DFT results

DFT (r2SCAN) gives BaLaNd3Au4 in Pmmn (remark: 4f moments left out) a net spin moment of 0.00 Bohr magnetons per atom.